{"compound": "Ba2ZnGe2O7", "space_group": "P-421m", "system": "neutral O vacancy (next to 1 Ge), 24-atom cell", "method": "r²SCAN", "average outward movement of the atoms coordinating the defect site [Å]": -0.102, "largest displacement of a host atom [Å]": 0.140}